First-principles data

monoclinic Bi3AsTe3 (P21/m) | r2SCAN+rVV10 | bulk modulus 29 GPa
hexagonal Ca2ZnGe3 (P63/mmc) | r²SCAN | shear modulus 37.8 GPa | Young's modulus 93 GPa
tetragonal BeGeP2 (I-42d) | HSE | theoretical least direct gap 1.93 eV | theoretical band gap with spin-orbit coupling 1.59 eV
Ni(N2H5)2(SO4)2 (P-1) | r2SCAN+rVV10 | largest atomic moment 1.67 μB | magnetisation 0.00 T | lead of parallel spins over the best other order -3 meV per magnetic atom